Computed values

| Compound | System | Functional | Remark | Result |
|---|---|---|---|---|
| gas-phase reaction WOCl4(NCMe) → WOCl4 + MeCN | NCMe: acetonitrile | a collision-limit estimate on ωB97M(2)//PBE0-D3(BJ) | not checked against measurements | log10 of an upper bound on the high-pressure rate constant in s⁻¹ at 200 °C 9.8; log10 of an upper bound on the high-pressure rate constant in s⁻¹ at 300 °C 11.2; log10 of an upper bound on the high-pressure rate constant in s⁻¹ at 400 °C 12.1 |
| gas-phase reaction Zr(tBu)(OMe)3 → Zr(OMe)3 + tBu | - | a collision-limit estimate on ωB97M(2)//PBE0-D3(BJ) | not checked against measurements | log10 of an upper bound on the high-pressure rate constant in s⁻¹ at 300 °C -2.7; log10 of an upper bound on the high-pressure rate constant in s⁻¹ at 400 °C 0.7 |
| gas-phase reaction Fe(C5Me5)2 → Fe(C5Me5) + C5Me5 | - | a collision-limit estimate on ωB97M(2)//PBE0-D3(BJ) | not checked against measurements; the functionals disagree widely; far from the other functionals | log10 of an upper bound on the high-pressure rate constant in s⁻¹ at 200 °C -48.5; log10 of an upper bound on the high-pressure rate constant in s⁻¹ at 300 °C -36.0; log10 of an upper bound on the high-pressure rate constant in s⁻¹ at 400 °C -27.2 |
| gas-phase reaction Ru(CO)4(NH3) → Ru(CO)4 + NH3 | - | a collision-limit estimate on r2SCAN-D4//PBE0-D3(BJ) | not checked against measurements | log10 of an upper bound on the high-pressure rate constant in s⁻¹ at 200 °C 7.6; log10 of an upper bound on the high-pressure rate constant in s⁻¹ at 300 °C 9.4; log10 of an upper bound on the high-pressure rate constant in s⁻¹ at 400 °C 10.6 |
| gas-phase reaction Sn(OAc)2 → Sn(OAc) + OAc | - | a collision-limit estimate on PBE0-D3(BJ) | not checked against measurements | log10 of an upper bound on the high-pressure rate constant in s⁻¹ at 200 °C -23.5; log10 of an upper bound on the high-pressure rate constant in s⁻¹ at 300 °C -16.1; log10 of an upper bound on the high-pressure rate constant in s⁻¹ at 400 °C -10.9 |
| gas-phase reaction Ti(OMe)3(OEt) → Ti(OMe)3 + OEt | - | a collision-limit estimate on PBE0-D3(BJ) | not checked against measurements | log10 of an upper bound on the high-pressure rate constant in s⁻¹ at 200 °C -20.7; log10 of an upper bound on the high-pressure rate constant in s⁻¹ at 300 °C -13.5; log10 of an upper bound on the high-pressure rate constant in s⁻¹ at 400 °C -8.4 |
| gas-phase reaction Ti(CF3)(OMe)3 → Ti(OMe)3 + CF3 | - | a collision-limit estimate on ωB97M-V//PBE0-D3(BJ) | not checked against measurements | log10 of an upper bound on the high-pressure rate constant in s⁻¹ at 200 °C -7.8; log10 of an upper bound on the high-pressure rate constant in s⁻¹ at 300 °C -2.9; log10 of an upper bound on the high-pressure rate constant in s⁻¹ at 400 °C 0.5 |
| the gas-phase reaction InMe2(SiH3) → InMe2 + SiH3 | - | a collision-limit estimate on r2SCAN-D4//PBE0-D3(BJ) | not checked against measurements | log10 of an upper bound on the high-pressure rate constant in s⁻¹ at 200 °C -8.6; log10 of an upper bound on the high-pressure rate constant in s⁻¹ at 300 °C -4.0; log10 of an upper bound on the high-pressure rate constant in s⁻¹ at 400 °C -0.7 |
| gas-phase reaction HfPh(OMe)3 → Hf(OMe)3 + Ph | - | a collision-limit estimate on PBE0-D3(BJ) | not checked against measurements | log10 of an upper bound on the high-pressure rate constant in s⁻¹ at 200 °C -19.1; log10 of an upper bound on the high-pressure rate constant in s⁻¹ at 300 °C -12.3; log10 of an upper bound on the high-pressure rate constant in s⁻¹ at 400 °C -7.6 |
| gas-phase reaction Ag(hfac)(CNMe) → Ag(hfac) + CNMe | CNMe: methyl isocyanide, hfac: hexafluoroacetylacetonato | a collision-limit estimate on CCSD(T)//PBE0-D3(BJ) | not checked against measurements | log10 of an upper bound on the high-pressure rate constant in s⁻¹ at 200 °C 1.1 |
| the gas-phase reaction AlMeF2 → AlMeF + F | - | a collision-limit estimate on r2SCAN-D4//PBE0-D3(BJ) | not checked against measurements | log10 of an upper bound on the high-pressure rate constant in s⁻¹ at 200 °C -54.2; log10 of an upper bound on the high-pressure rate constant in s⁻¹ at 300 °C -41.8; log10 of an upper bound on the high-pressure rate constant in s⁻¹ at 400 °C -33.0 |
| gas-phase reaction V(SiMe3)Cl3 → VCl3 + SiMe3 | - | a collision-limit estimate on PBE0-D3(BJ) | not checked against measurements | log10 of an upper bound on the high-pressure rate constant in s⁻¹ at 200 °C 2.1; log10 of an upper bound on the high-pressure rate constant in s⁻¹ at 300 °C 5.2; log10 of an upper bound on the high-pressure rate constant in s⁻¹ at 400 °C 7.3 |
| gas-phase reaction Hf(nPr)(OMe)3 → Hf(OMe)3 + nPr | - | a collision-limit estimate on CCSD(T)//PBE0-D3(BJ) | not checked against measurements | log10 of an upper bound on the high-pressure rate constant in s⁻¹ at 200 °C -13.0; log10 of an upper bound on the high-pressure rate constant in s⁻¹ at 300 °C -7.1; log10 of an upper bound on the high-pressure rate constant in s⁻¹ at 400 °C -3.0 |